Relaxed structures from a DFT study of the etch step (*NH)2(*O)SiF + HF(g) + HF(g) → (*NH)2SiF2 + *OH + HF(g) (HF breaking the Si-O back bond, with a second HF as the proton's relay) on amorphous Si2N2O with 1.7 NH2, 3.4 OH and 3.4 NH per nm²

They can include metastable forms, forms that only their symmetry keeps from distorting, and reference structures, such as a clean host or a free molecule. Many lattices were held, and may come from another functional. Learned potentials proposed many of the starting structures, and made any amorphous part.

A slab (3 F, 25 H, 38 N, 17 O and 35 Si atoms), relaxed in r2SCAN+rVV10 with the first 43 atoms held:
118
Lattice="10.922 0 0 0.0679 10.7905 0 0 0 27.5" pbc="T T F"
H 0.708 9.594 6
H 10.115 7.177 6.79
N 0.896 10.101 6.853
H 7.609 5.787 6.981
H 4.85 7.588 7.139
H 3.106 3.447 7.18
H 0.412 4.178 7.151
H 6.426 8.573 7.28
H 3.903 5.499 7.486
H 7.761 3.693 7.649
O 9.733 1.228 7.785
H 4.053 0.94 7.923
N 7.094 8.241 7.956
Si 10.594 10.637 7.956
N 2.712 3.195 8.079
Si 4.576 6.609 8.206
Si 7.427 6.565 8.23
Si 10.137 7.73 8.165
N 9.49 9.339 8.226
N 7.232 0.273 8.261
Si 1.631 9.395 8.302
H 3.095 9.39 8.338
N 7.762 3.069 8.437
Si 1.142 3.917 8.402
H 6.286 0.528 8.525
Si 8.35 1.501 8.583
N 0.922 7.84 8.628
Si 3.59 1.934 8.909
Si 7.85 9.495 8.861
N 6.018 6.035 9.082
N 8.939 6.819 9.06
N 0.775 10.541 9.269
N 3.588 7.161 9.469
O 0.424 2.97 9.571
N 1.164 5.246 9.554
Si 1.85 6.815 9.665
O 4.874 2.335 9.835
O 2.588 1.441 10.069
Si 8.107 3.356 10.133
N 8.503 1.684 10.305
N 9.365 4.446 10.44
Si 9.002 6.091 10.548
Si 0.161 4.258 10.594
Si 1.461 0.438 10.605
N 7.646 9.663 10.612
Si 6.163 5.467 10.73
N 6.686 3.83 10.958
Si 3.834 7.176 11.187
Si 7.756 0.545 11.258
Si 5.556 2.572 11.298
O 10.341 6.596 11.291
N 2.102 7.253 11.348
O 2.459 10.038 11.268
N 7.523 6.319 11.388
O 4.799 5.895 11.502
N 0.427 1.039 11.874
N 6.26 1.116 11.985
N 0.142 9.107 12.047
O 4.383 8.376 12.139
Si 1.815 8.783 12.063
O 4.566 3.381 12.281
N 0.426 4.009 12.322
Si 7.959 9.221 12.322
Si 10.438 7.644 12.539
N 8.799 10.736 12.53
Si 10.465 10.608 12.661
Si 0.836 2.4 12.866
Si 8.017 6.45 13.021
N 8.843 7.933 12.964
N 2.448 2.206 13.328
N 6.64 9.329 13.421
Si 5.923 0.171 13.473
Si 3.678 3.348 13.61
Si 10.75 5.073 13.683
N 8.988 5.155 13.717
N 0.361 6.739 13.699
N 2.302 8.674 13.718
Si 3.982 8.955 13.67
N 4.312 10.657 13.773
O 3.164 4.783 14.147
O 10.906 2.127 14.268
N 6.902 6.461 14.302
O 10.733 10.445 14.282
Si 3.25 1.111 14.425
O 6.618 0.979 14.728
O 6.767 3.67 14.658
Si 6.453 8.124 14.734
N 4.389 2.385 14.842
Si 7.656 4.994 14.841
Si 1.364 7.678 14.779
N 4.772 8.159 14.937
Si 0.335 0.837 15.224
N 0.565 4.56 15.156
Si 6.019 2.37 15.331
H 0.372 3.598 15.406
H 4.285 7.372 15.361
N 2.015 0.663 15.524
Si 2.202 5.018 15.459
H 10.726 9.049 15.532
N 2.327 6.67 15.778
O 0.483 8.469 15.902
O 7.355 8.609 15.99
H 2.291 10.782 16.256
N 8.3 4.936 16.524
H 9.321 5.014 16.535
H 9.555 0.636 16.634
O 10.479 0.908 16.642
F 2.668 4.15 16.695
F 5.412 5.315 16.755
H 2.269 6.931 16.757
H 7.293 8.016 16.773
N 6.402 2.447 17
H 8.018 4.04 16.95
H 7.849 5.743 17.143
H 5.99 5.958 17.266
H 6.411 1.57 17.505
H 5.848 3.128 17.513
F 7.03 6.683 17.767

A slab (3 F, 25 H, 38 N, 17 O and 35 Si atoms), relaxed in r2SCAN+rVV10 with the first 43 atoms held:
118
Lattice="10.922 0 0 0.0679 10.7905 0 0 0 27.5" pbc="T T F"
H 0.708 9.594 6
H 10.115 7.177 6.79
N 0.896 10.101 6.853
H 7.609 5.787 6.981
H 4.85 7.588 7.139
H 3.106 3.447 7.18
H 0.412 4.178 7.151
H 6.426 8.573 7.28
H 3.903 5.499 7.486
H 7.761 3.693 7.649
O 9.733 1.228 7.785
H 4.053 0.94 7.923
N 7.094 8.241 7.956
Si 10.594 10.637 7.956
N 2.712 3.195 8.079
Si 4.576 6.609 8.206
Si 7.427 6.565 8.23
Si 10.137 7.73 8.165
N 9.49 9.339 8.226
N 7.232 0.273 8.261
Si 1.631 9.395 8.302
H 3.095 9.39 8.338
N 7.762 3.069 8.437
Si 1.142 3.917 8.402
H 6.286 0.528 8.525
Si 8.35 1.501 8.583
N 0.922 7.84 8.628
Si 3.59 1.934 8.909
Si 7.85 9.495 8.861
N 6.018 6.035 9.082
N 8.939 6.819 9.06
N 0.775 10.541 9.269
N 3.588 7.161 9.469
O 0.424 2.97 9.571
N 1.164 5.246 9.554
Si 1.85 6.815 9.665
O 4.874 2.335 9.835
O 2.588 1.441 10.069
Si 8.107 3.356 10.133
N 8.503 1.684 10.305
N 9.365 4.446 10.44
Si 9.002 6.091 10.548
Si 0.161 4.258 10.594
Si 1.454 0.443 10.609
N 7.66 9.655 10.609
Si 6.165 5.47 10.732
N 6.688 3.831 10.955
Si 3.831 7.179 11.187
Si 7.771 0.537 11.257
Si 5.563 2.572 11.288
O 10.336 6.614 11.284
N 2.1 7.257 11.346
O 2.449 10.035 11.267
N 7.526 6.312 11.399
O 4.8 5.898 11.503
N 0.431 1.041 11.888
N 6.264 1.107 11.957
O 4.384 8.376 12.141
Si 1.801 8.783 12.063
N 0.132 9.11 12.086
O 4.589 3.381 12.287
N 0.421 4.018 12.321
Si 7.972 9.202 12.31
N 8.8 10.723 12.538
Si 10.433 7.634 12.554
Si 10.471 10.62 12.699
Si 0.831 2.416 12.874
Si 8.018 6.407 13.042
N 8.836 7.914 12.988
N 2.454 2.228 13.32
Si 5.921 0.168 13.43
N 6.634 9.32 13.394
Si 3.682 3.364 13.601
Si 10.741 5.06 13.711
N 0.375 6.722 13.692
N 2.298 8.676 13.714
Si 3.967 8.977 13.658
N 4.314 10.675 13.742
N 8.984 5.148 13.765
O 3.202 4.81 14.147
O 10.894 2.157 14.262
N 6.901 6.475 14.319
O 10.732 10.491 14.326
Si 3.25 1.122 14.41
O 6.637 0.988 14.668
Si 6.413 8.101 14.673
N 4.4 2.4 14.836
O 6.818 3.708 14.846
Si 1.362 7.673 14.77
N 4.757 8.192 14.939
Si 7.718 5.068 15.022
N 0.617 4.551 15.147
Si 0.331 0.911 15.269
Si 6.031 2.363 15.286
H 4.224 7.45 15.391
H 10.89 9.206 15.433
N 2.027 0.674 15.5
Si 2.224 5.03 15.452
H 0.29 3.714 15.605
N 2.342 6.688 15.785
O 0.455 8.477 15.858
H 8.114 8.9 15.957
O 7.193 8.629 16.052
H 2.249 0.078 16.291
N 8.108 5.232 16.645
O 10.559 0.964 16.697
F 2.757 4.206 16.698
H 2.174 6.924 16.758
H 9.781 1.544 16.926
H 6.332 9.634 16.915
N 6.307 2.187 17.025
H 8.555 6.078 16.968
H 8.464 4.403 17.122
H 7.5 2.329 17.213
H 6.045 1.244 17.342
F 8.686 2.543 17.305
F 5.786 10.25 17.417
H 5.816 2.873 17.592

A slab (1 F, 23 H, 38 N, 17 O and 35 Si atoms), relaxed in r2SCAN+rVV10 with the first 43 atoms held:
114
Lattice="10.922 0 0 0.0679 10.7905 0 0 0 27.5" pbc="T T F"
H 0.708 9.594 6
H 10.115 7.177 6.79
N 0.896 10.101 6.853
H 7.609 5.787 6.981
H 4.85 7.588 7.139
H 3.106 3.447 7.18
H 0.412 4.178 7.151
H 6.426 8.573 7.28
H 3.903 5.499 7.486
H 7.761 3.693 7.649
O 9.733 1.228 7.785
H 4.053 0.94 7.923
N 7.094 8.241 7.956
Si 10.594 10.637 7.956
N 2.712 3.195 8.079
Si 4.576 6.609 8.206
Si 7.427 6.565 8.23
Si 10.137 7.73 8.165
N 9.49 9.339 8.226
N 7.232 0.273 8.261
Si 1.631 9.395 8.302
H 3.095 9.39 8.338
N 7.762 3.069 8.437
Si 1.142 3.917 8.402
H 6.286 0.528 8.525
Si 8.35 1.501 8.583
N 0.922 7.84 8.628
Si 3.59 1.934 8.909
Si 7.85 9.495 8.861
N 6.018 6.035 9.082
N 8.939 6.819 9.06
N 0.775 10.541 9.269
N 3.588 7.161 9.469
O 0.424 2.97 9.571
N 1.164 5.246 9.554
Si 1.85 6.815 9.665
O 4.874 2.335 9.835
O 2.588 1.441 10.069
Si 8.107 3.356 10.133
N 8.503 1.684 10.305
N 9.365 4.446 10.44
Si 9.002 6.091 10.548
Si 0.161 4.258 10.594
Si 1.459 0.439 10.607
N 7.653 9.656 10.61
Si 6.165 5.468 10.732
N 6.687 3.83 10.955
Si 3.834 7.176 11.187
Si 7.762 0.538 11.255
Si 5.562 2.57 11.292
O 10.339 6.611 11.283
N 2.103 7.256 11.347
O 2.455 10.035 11.267
N 7.525 6.314 11.396
O 4.799 5.894 11.501
N 0.434 1.039 11.884
N 6.261 1.108 11.966
O 4.387 8.371 12.143
Si 1.813 8.782 12.066
N 0.142 9.109 12.084
O 4.579 3.379 12.283
N 0.428 4.018 12.317
Si 7.958 9.207 12.32
Si 10.432 7.637 12.547
N 8.798 10.726 12.532
Si 10.464 10.615 12.679
Si 0.84 2.416 12.861
Si 8.012 6.418 13.039
N 8.837 7.919 12.98
N 2.452 2.228 13.329
N 6.631 9.323 13.41
Si 5.926 0.175 13.454
Si 3.694 3.358 13.612
N 8.99 5.15 13.745
Si 10.744 5.064 13.699
N 0.373 6.727 13.691
N 2.312 8.676 13.719
Si 3.99 8.97 13.665
N 4.312 10.673 13.756
O 3.206 4.806 14.152
O 10.897 2.156 14.252
N 6.909 6.465 14.323
O 10.713 10.484 14.316
Si 3.254 1.125 14.417
O 6.634 0.997 14.687
Si 6.446 8.106 14.725
N 4.394 2.391 14.845
O 6.733 3.73 14.793
Si 1.37 7.673 14.763
Si 7.711 5.021 14.973
N 4.776 8.202 14.957
N 0.61 4.557 15.145
Si 0.336 0.898 15.229
Si 6.028 2.362 15.348
Si 2.224 5.029 15.449
H 4.253 7.456 15.411
H 10.861 9.178 15.418
N 2.013 0.676 15.513
H 0.315 3.682 15.55
N 2.337 6.686 15.786
O 0.458 8.48 15.856
H 8.189 8.379 16.104
O 7.249 8.578 16.071
H 2.285 10.78 16.233
H 9.546 1 16.645
N 8.224 5.035 16.578
O 10.509 1.006 16.66
F 2.735 4.207 16.707
H 2.17 6.921 16.759
H 9.037 5.551 16.877
N 6.368 2.252 17.021
H 8.051 4.218 17.147
H 6.316 1.324 17.421
H 5.901 2.905 17.637

A slab (3 F, 25 H, 38 N, 17 O and 35 Si atoms), relaxed in r2SCAN+rVV10 with the first 43 atoms held:
118
Lattice="10.922 0 0 0.0679 10.7905 0 0 0 27.5" pbc="T T F"
H 0.708 9.594 6
H 10.115 7.177 6.79
N 0.896 10.101 6.853
H 7.609 5.787 6.981
H 4.85 7.588 7.139
H 3.106 3.447 7.18
H 0.412 4.178 7.151
H 6.426 8.573 7.28
H 3.903 5.499 7.486
H 7.761 3.693 7.649
O 9.733 1.228 7.785
H 4.053 0.94 7.923
N 7.094 8.241 7.956
Si 10.594 10.637 7.956
N 2.712 3.195 8.079
Si 4.576 6.609 8.206
Si 7.427 6.565 8.23
Si 10.137 7.73 8.165
N 9.49 9.339 8.226
N 7.232 0.273 8.261
Si 1.631 9.395 8.302
H 3.095 9.39 8.338
N 7.762 3.069 8.437
Si 1.142 3.917 8.402
H 6.286 0.528 8.525
Si 8.35 1.501 8.583
N 0.922 7.84 8.628
Si 3.59 1.934 8.909
Si 7.85 9.495 8.861
N 6.018 6.035 9.082
N 8.939 6.819 9.06
N 0.775 10.541 9.269
N 3.588 7.161 9.469
O 0.424 2.97 9.571
N 1.164 5.246 9.554
Si 1.85 6.815 9.665
O 4.874 2.335 9.835
O 2.588 1.441 10.069
Si 8.107 3.356 10.133
N 8.503 1.684 10.305
N 9.365 4.446 10.44
Si 9.002 6.091 10.548
Si 0.161 4.258 10.594
Si 1.456 0.441 10.609
N 7.653 9.659 10.61
Si 6.165 5.468 10.73
N 6.688 3.83 10.954
Si 3.833 7.174 11.187
Si 7.772 0.537 11.255
Si 5.565 2.573 11.284
O 10.339 6.604 11.291
N 2.103 7.253 11.347
O 2.451 10.034 11.269
N 7.524 6.306 11.397
O 4.796 5.889 11.498
N 0.427 1.038 11.885
N 6.269 1.116 11.964
O 4.395 8.366 12.143
Si 1.804 8.779 12.065
N 0.135 9.104 12.071
O 4.586 3.384 12.277
N 0.409 4.019 12.326
Si 7.966 9.207 12.317
N 8.8 10.726 12.534
Si 10.426 7.636 12.553
Si 10.469 10.609 12.688
Si 0.813 2.414 12.873
Si 8.003 6.411 13.044
N 8.827 7.912 12.971
N 2.442 2.239 13.304
Si 5.917 0.167 13.423
N 6.633 9.333 13.403
Si 3.662 3.38 13.576
Si 10.736 5.071 13.719
N 0.367 6.738 13.706
N 2.313 8.673 13.714
Si 3.986 8.973 13.658
N 4.309 10.683 13.723
N 8.98 5.158 13.78
O 3.194 4.825 14.124
O 10.9 2.134 14.273
N 6.874 6.468 14.31
O 10.728 10.457 14.309
Si 3.24 1.126 14.374
O 6.606 0.984 14.692
Si 6.459 8.121 14.717
N 4.385 2.418 14.814
Si 1.372 7.682 14.776
O 6.871 3.687 14.892
Si 7.715 5.1 15.035
N 4.787 8.237 14.962
N 0.622 4.55 15.145
Si 6.007 2.38 15.249
Si 0.334 0.861 15.251
Si 2.229 5.038 15.441
H 4.263 7.503 15.436
N 2.036 0.661 15.477
H 0.317 3.692 15.58
H 10.773 9.084 15.563
N 2.359 6.69 15.783
O 0.517 8.476 15.914
O 7.415 8.475 15.993
H 2.307 10.731 16.164
H 7.5 9.39 16.286
O 10.597 0.924 16.697
F 2.776 4.198 16.673
N 8.06 5.304 16.663
H 2.162 6.913 16.755
H 9.638 0.788 16.888
N 6.146 2.205 17.045
H 8.366 6.218 16.972
H 8.429 4.557 17.243
H 6.95 1.482 17.255
F 8.152 0.769 17.483
H 5.276 1.895 17.473
H 6.437 3.066 17.514
H 8.526 2.015 18.11
F 8.569 2.953 18.396

A slab (1 F, 23 H, 38 N, 17 O and 35 Si atoms), relaxed in r2SCAN+rVV10 with the first 43 atoms held:
114
Lattice="10.922 0 0 0.0679 10.7905 0 0 0 27.5" pbc="T T F"
H 0.708 9.594 6
H 10.115 7.177 6.79
N 0.896 10.101 6.853
H 7.609 5.787 6.981
H 4.85 7.588 7.139
H 3.106 3.447 7.18
H 0.412 4.178 7.151
H 6.426 8.573 7.28
H 3.903 5.499 7.486
H 7.761 3.693 7.649
O 9.733 1.228 7.785
H 4.053 0.94 7.923
N 7.094 8.241 7.956
Si 10.594 10.637 7.956
N 2.712 3.195 8.079
Si 4.576 6.609 8.206
Si 7.427 6.565 8.23
Si 10.137 7.73 8.165
N 9.49 9.339 8.226
N 7.232 0.273 8.261
Si 1.631 9.395 8.302
H 3.095 9.39 8.338
N 7.762 3.069 8.437
Si 1.142 3.917 8.402
H 6.286 0.528 8.525
Si 8.35 1.501 8.583
N 0.922 7.84 8.628
Si 3.59 1.934 8.909
Si 7.85 9.495 8.861
N 6.018 6.035 9.082
N 8.939 6.819 9.06
N 0.775 10.541 9.269
N 3.588 7.161 9.469
O 0.424 2.97 9.571
N 1.164 5.246 9.554
Si 1.85 6.815 9.665
O 4.874 2.335 9.835
O 2.588 1.441 10.069
Si 8.107 3.356 10.133
N 8.503 1.684 10.305
N 9.365 4.446 10.44
Si 9.002 6.091 10.548
Si 0.161 4.258 10.594
Si 1.459 0.439 10.608
N 7.651 9.661 10.609
Si 6.164 5.467 10.73
N 6.687 3.829 10.954
Si 3.832 7.172 11.186
Si 7.764 0.541 11.259
Si 5.561 2.573 11.292
O 10.338 6.607 11.29
N 2.101 7.252 11.347
O 2.452 10.031 11.264
N 7.525 6.309 11.392
O 4.797 5.891 11.499
N 0.438 1.04 11.889
N 6.266 1.117 11.977
O 4.386 8.369 12.138
Si 1.806 8.779 12.063
N 0.136 9.108 12.075
O 4.578 3.382 12.28
N 0.422 4.021 12.322
Si 7.959 9.208 12.313
N 8.798 10.726 12.535
Si 10.425 7.639 12.551
Si 10.466 10.614 12.682
Si 0.839 2.42 12.868
Si 8.01 6.412 13.035
N 8.826 7.915 12.971
N 2.453 2.239 13.341
Si 5.914 0.17 13.446
N 6.623 9.325 13.394
Si 3.703 3.36 13.615
Si 10.739 5.071 13.709
N 0.364 6.739 13.704
N 2.307 8.675 13.714
Si 3.982 8.97 13.656
N 4.302 10.672 13.741
N 8.984 5.153 13.76
O 3.226 4.809 14.156
O 10.899 2.148 14.259
N 6.873 6.452 14.293
O 10.714 10.471 14.313
Si 3.255 1.125 14.414
O 6.616 0.941 14.726
Si 6.445 8.096 14.689
N 4.417 2.383 14.836
O 6.818 3.676 14.797
Si 1.37 7.68 14.772
N 4.776 8.207 14.948
Si 7.686 5.044 14.981
N 0.625 4.555 15.14
Si 0.34 0.879 15.226
Si 6.048 2.346 15.356
Si 2.235 5.034 15.447
H 4.251 7.464 15.406
N 2.02 0.661 15.508
H 0.343 3.671 15.537
H 10.781 9.095 15.516
N 2.351 6.69 15.782
O 0.506 8.485 15.9
O 7.394 8.493 15.967
H 7.465 9.442 16.117
H 2.284 10.725 16.19
H 9.558 1.088 16.648
N 8.063 5.212 16.616
O 10.517 0.999 16.661
F 2.744 4.207 16.702
H 2.166 6.917 16.755
H 8.549 6.043 16.925
N 6.394 2.27 17.03
H 8.302 4.403 17.17
H 6.074 1.455 17.535
H 6.173 3.097 17.571

A slab (3 F, 25 H, 38 N, 17 O and 35 Si atoms), relaxed in r2SCAN+rVV10 with the first 43 atoms held:
118
Lattice="10.922 0 0 0.0679 10.7905 0 0 0 27.5" pbc="T T F"
H 0.708 9.594 6
H 10.115 7.177 6.79
N 0.896 10.101 6.853
H 7.609 5.787 6.981
H 4.85 7.588 7.139
H 3.106 3.447 7.18
H 0.412 4.178 7.151
H 6.426 8.573 7.28
H 3.903 5.499 7.486
H 7.761 3.693 7.649
O 9.733 1.228 7.785
H 4.053 0.94 7.923
N 7.094 8.241 7.956
Si 10.594 10.637 7.956
N 2.712 3.195 8.079
Si 4.576 6.609 8.206
Si 7.427 6.565 8.23
Si 10.137 7.73 8.165
N 9.49 9.339 8.226
N 7.232 0.273 8.261
Si 1.631 9.395 8.302
H 3.095 9.39 8.338
N 7.762 3.069 8.437
Si 1.142 3.917 8.402
H 6.286 0.528 8.525
Si 8.35 1.501 8.583
N 0.922 7.84 8.628
Si 3.59 1.934 8.909
Si 7.85 9.495 8.861
N 6.018 6.035 9.082
N 8.939 6.819 9.06
N 0.775 10.541 9.269
N 3.588 7.161 9.469
O 0.424 2.97 9.571
N 1.164 5.246 9.554
Si 1.85 6.815 9.665
O 4.874 2.335 9.835
O 2.588 1.441 10.069
Si 8.107 3.356 10.133
N 8.503 1.684 10.305
N 9.365 4.446 10.44
Si 9.002 6.091 10.548
Si 0.161 4.258 10.594
Si 1.453 0.443 10.61
N 7.656 9.654 10.614
Si 6.16 5.465 10.727
N 6.688 3.828 10.954
Si 3.834 7.18 11.186
Si 7.774 0.532 11.253
Si 5.567 2.567 11.286
O 10.337 6.607 11.292
N 2.102 7.258 11.347
O 2.445 10.036 11.27
N 7.522 6.303 11.385
O 4.794 5.892 11.497
N 0.428 1.04 11.892
N 6.27 1.108 11.956
O 4.397 8.378 12.134
Si 1.799 8.782 12.067
N 0.129 9.108 12.092
O 4.603 3.383 12.293
N 0.417 4.021 12.326
Si 7.965 9.207 12.33
N 8.8 10.726 12.538
Si 10.418 7.637 12.558
Si 10.468 10.618 12.708
Si 0.826 2.415 12.874
Si 7.987 6.398 13.029
N 8.817 7.899 12.975
N 2.455 2.24 13.306
Si 5.938 0.178 13.437
N 6.642 9.335 13.43
Si 3.673 3.383 13.59
Si 10.743 5.071 13.71
N 0.365 6.739 13.705
N 2.314 8.682 13.713
Si 3.99 8.981 13.652
N 4.328 10.69 13.739
N 8.981 5.151 13.77
O 3.187 4.826 14.13
O 10.913 2.157 14.277
N 6.845 6.432 14.276
O 10.724 10.489 14.331
Si 3.251 1.129 14.383
O 6.643 1.05 14.657
Si 6.446 8.091 14.718
N 4.386 2.428 14.836
Si 1.368 7.693 14.771
N 4.773 8.219 14.945
Si 7.757 5.12 15.046
O 6.821 3.763 15.117
N 0.606 4.57 15.16
Si 0.344 0.892 15.27
Si 6 2.384 15.304
Si 2.223 5.048 15.445
H 4.238 7.491 15.414
N 2.045 0.651 15.47
H 0.33 3.679 15.549
H 10.776 9.116 15.548
N 2.349 6.7 15.783
O 0.491 8.476 15.899
O 7.338 8.48 16.023
H 2.317 10.742 16.176
H 7.773 7.726 16.45
N 8.37 5.515 16.569
H 9.355 5.748 16.617
O 10.66 0.98 16.731
F 2.764 4.212 16.681
H 2.167 6.931 16.756
H 9.785 1.334 17.03
N 6.128 2.028 17.069
H 5.629 1.179 17.324
H 7.199 1.894 17.321
H 8.073 5.033 17.416
F 8.534 2.008 17.67
H 5.806 2.782 17.677
H 8.141 3.11 18.423
F 7.634 3.872 18.805

A slab (1 F, 23 H, 38 N, 17 O and 35 Si atoms), relaxed in r2SCAN+rVV10 with the first 43 atoms held:
114
Lattice="10.922 0 0 0.0679 10.7905 0 0 0 27.5" pbc="T T F"
H 0.708 9.594 6
H 10.115 7.177 6.79
N 0.896 10.101 6.853
H 7.609 5.787 6.981
H 4.85 7.588 7.139
H 3.106 3.447 7.18
H 0.412 4.178 7.151
H 6.426 8.573 7.28
H 3.903 5.499 7.486
H 7.761 3.693 7.649
O 9.733 1.228 7.785
H 4.053 0.94 7.923
N 7.094 8.241 7.956
Si 10.594 10.637 7.956
N 2.712 3.195 8.079
Si 4.576 6.609 8.206
Si 7.427 6.565 8.23
Si 10.137 7.73 8.165
N 9.49 9.339 8.226
N 7.232 0.273 8.261
Si 1.631 9.395 8.302
H 3.095 9.39 8.338
N 7.762 3.069 8.437
Si 1.142 3.917 8.402
H 6.286 0.528 8.525
Si 8.35 1.501 8.583
N 0.922 7.84 8.628
Si 3.59 1.934 8.909
Si 7.85 9.495 8.861
N 6.018 6.035 9.082
N 8.939 6.819 9.06
N 0.775 10.541 9.269
N 3.588 7.161 9.469
O 0.424 2.97 9.571
N 1.164 5.246 9.554
Si 1.85 6.815 9.665
O 4.874 2.335 9.835
O 2.588 1.441 10.069
Si 8.107 3.356 10.133
N 8.503 1.684 10.305
N 9.365 4.446 10.44
Si 9.002 6.091 10.548
Si 0.161 4.258 10.594
Si 1.459 0.44 10.606
N 7.649 9.659 10.614
Si 6.163 5.466 10.729
N 6.687 3.829 10.956
Si 3.835 7.178 11.187
Si 7.761 0.54 11.256
Si 5.561 2.57 11.293
O 10.34 6.603 11.289
N 2.104 7.255 11.348
O 2.453 10.035 11.266
N 7.523 6.311 11.386
O 4.798 5.894 11.5
N 0.433 1.041 11.882
N 6.263 1.113 11.973
O 4.391 8.377 12.139
Si 1.807 8.781 12.062
N 0.135 9.107 12.065
O 4.581 3.381 12.284
N 0.422 4.018 12.322
Si 7.957 9.214 12.328
Si 10.423 7.641 12.545
N 8.799 10.731 12.533
Si 10.465 10.612 12.673
Si 0.837 2.413 12.866
Si 7.999 6.418 13.028
N 8.826 7.915 12.969
N 2.451 2.231 13.33
N 6.639 9.339 13.433
Si 5.928 0.188 13.466
Si 3.691 3.362 13.61
Si 10.74 5.071 13.698
N 8.982 5.153 13.748
N 0.363 6.739 13.699
N 2.308 8.681 13.713
Si 3.987 8.978 13.659
N 4.314 10.681 13.759
O 3.197 4.81 14.144
O 10.904 2.143 14.263
N 6.871 6.451 14.287
O 10.727 10.462 14.299
Si 3.252 1.13 14.421
O 6.632 1.018 14.699
Si 6.447 8.099 14.715
N 4.389 2.402 14.849
Si 1.367 7.685 14.765
O 6.737 3.75 14.894
N 4.773 8.205 14.946
Si 7.709 5.05 14.975
Si 0.337 0.867 15.226
N 0.599 4.564 15.151
Si 6.012 2.364 15.386
Si 2.219 5.035 15.442
H 4.246 7.461 15.399
N 2.017 0.67 15.515
H 0.338 3.655 15.504
H 10.771 9.096 15.509
N 2.341 6.69 15.78
O 0.485 8.474 15.893
O 7.343 8.515 16.021
H 2.29 10.762 16.222
H 7.737 7.766 16.485
H 9.544 0.857 16.637
N 8.277 5.248 16.565
O 10.502 0.955 16.654
F 2.734 4.211 16.698
H 9.241 5.534 16.684
H 2.161 6.921 16.752
N 6.3 2.209 17.063
H 8.03 4.543 17.248
H 6.3 1.267 17.431
H 5.789 2.814 17.691
